Calculated properties

Crystal, Symmetry, Case, Method, Result
Ti3Br2Cl4, "P3m1, trigonal", on the lattice of Zr3Br2Cl4, HSE06+D3, calculated band-gap energy 0.48 eV
Ti2Co8NiGa, P3m1, -, DFT (PBEsol), electronic density of states near the Fermi level (within about 0.4 eV) 1.336 states/eV per atom; degree of spin polarisation around EF -31.38 %; largest on-site spin moment 1.332 Bohr magnetons